{"formula": "CsRb2MgBr5", "sg": "Immm", "xc": "MACE-MPA-0 (machine-learned potential)", "remark": "without LO-TO splitting", "top optical phonon [cm-1]": 170}
{"formula": "trigonal Cd2RaSb2", "sg": "#164", "xc": "PET-MAD-S 1.6 (machine-learned potential)", "remark": "without LO-TO splitting", "top optical phonon [cm-1]": 145}
{"formula": "rhombohedral Ga4PdIr2Ba", "sg": "#166", "xc": "SevenNet-l3i5 (machine-learned potential)", "remark": "without LO-TO splitting", "top optical phonon [cm-1]": 202}
{"formula": "hexagonal Sn2In3RhSc3", "sg": "#189", "xc": "PBEsol", "remark": "without LO-TO splitting", "top optical phonon [cm-1]": 218}
{"formula": "rhombohedral Al7In6", "sg": "#166", "xc": "PET-MAD-S 1.6 (machine-learned potential)", "remark": "without LO-TO splitting", "top optical phonon [cm-1]": 352}
{"formula": "orthorhombic Ru3TiP2", "sg": "#26", "xc": "PBEsol", "remark": "without LO-TO splitting", "top optical phonon [cm-1]": 486}
{"formula": "tetragonal VZn2AcN4", "sg": "#121", "xc": "SevenNet-0 (machine-learned potential)", "remark": "without LO-TO splitting", "top optical phonon [cm-1]": 734}
{"formula": "orthorhombic NiZr3", "sg": "#63", "xc": "PBEsol", "remark": "without LO-TO splitting", "top optical phonon [cm-1]": 219}
{"formula": "tetragonal ordered LaIn0.5Ga0.5", "sg": "#123", "xc": "PET-OMat-S (machine-learned potential)", "remark": "without LO-TO splitting", "top optical phonon [cm-1]": 110}
{"formula": "hexagonal TiSc2B6", "sg": "#191", "xc": "MACE-MPA-0 (machine-learned potential)", "remark": "without LO-TO splitting", "top optical phonon [cm-1]": 825}
{"formula": "rhombohedral ZnCu2IrSc4", "sg": "#166", "xc": "MACE-MPA-0 (machine-learned potential)", "remark": "without LO-TO splitting", "top optical phonon [cm-1]": 203}
{"formula": "tetragonal AuPd4Sc5", "sg": "#123", "xc": "PET-OMat-S (machine-learned potential)", "remark": "without LO-TO splitting", "top optical phonon [cm-1]": 243}
{"formula": "monoclinic W5Ta", "sg": "#12", "xc": "PET-MAD-S 1.6 (machine-learned potential)", "remark": "without LO-TO splitting", "top optical phonon [cm-1]": 199}
{"formula": "rhombohedral NiPd2Co2", "sg": "#160", "xc": "PET-OMat-S (machine-learned potential)", "remark": "without LO-TO splitting", "top optical phonon [cm-1]": 271}
{"formula": "Li5CuO4", "sg": "P-1", "xc": "SevenNet-0 (machine-learned potential)", "remark": "without LO-TO splitting", "top optical phonon [cm-1]": 565}
{"formula": "tetragonal ordered Hf0.8Zr0.2C", "sg": "#87", "xc": "PBEsol", "remark": "without LO-TO splitting", "top optical phonon [cm-1]": 627}